Task: estimate the r2SCAN+U result for Sr7Ca2Mn3V2O20 in C2/m.
Answer: largest atomic moment 2.54 μB, magnetisation 0.00 T and lead of parallel spins over the best other order -25 meV per magnetic atom

Task: estimate the r2SCAN result for A-type cerous oxide (remark: the magnetic order is undecided).
Answer: largest atomic moment 0.90 μB, magnetisation 0.00 T and lead of parallel spins over the best other order -0.6 meV per magnetic atom